PBE+D3(BJ) predicts that a 2D sheet of 1T-SnSe2 (1-layer slab) has a cleavage energy Ecl of 0.36 J m⁻².

PBE+D3(BJ) gives a 2D sheet of PbCdTe2 (R3m) (number of layers: 3) a cleavage energy Ecl of 0.35 J m⁻².

PET-OMAD-S+D3(BJ) (machine-learned potential) gives a 2D sheet of ordered GaTe0.5Se0.5 (P-3m1) (1-layer slab) a cleavage energy Ecl of 0.49 J m⁻².

r²SCAN+rVV10 gives a 2D sheet of MgSn2GeO4 (Pm) (number of layers: 2) a cleavage energy Ecl of 0.49 J m⁻².

PBE+rVV10L gives a sheet of BiSbTe3 (R3m) (2 layers) a cleavage energy Ecl of 0.33 J m⁻².

PBE+D3(BJ) gives a 2D sheet of TiS2 (P-3m1) (1-layer slab) a cleavage energy Ecl of 0.53 J m⁻².

PBE+D3(BJ) gives a 2D sheet of ordered InSe0.5S0.5 (P6_3mc) (number of layers: 3) a cleavage energy Ecl of 0.30 J m⁻².

PBE+D3(BJ) gives a 2D sheet of 1T-TiSe2 (number of layers: 4) a cleavage energy Ecl of 0.62 J m⁻².